At the GGA-PBE level, the (0 0 1) facet of ScAu2 [I4/mmm, no. 139] (17.6 Å film) shows an average nearest-neighbor distance of 2.906 Å, a slab thickness d between the centres of the outermost atoms of 16.19 Å and a shortest interatomic distance d_min of 2.896 Å.